Computed values

## anatase TiO2 (101) (bulk I41/amd, free-standing slab, 4 cation layers), 2×1 in-plane cell, uptake of 2 HF per face per 39 Å²
one-shot HSE06 on r2SCAN+rVV10 orbitals and geometries results
remark: not checked against measurements
surface energy (mean of both faces, relative to the crystal and free HF at 0 K): -0.4 J/m2
energy change from the bare film (per HF taken up, negative if favorable): -1.211 eV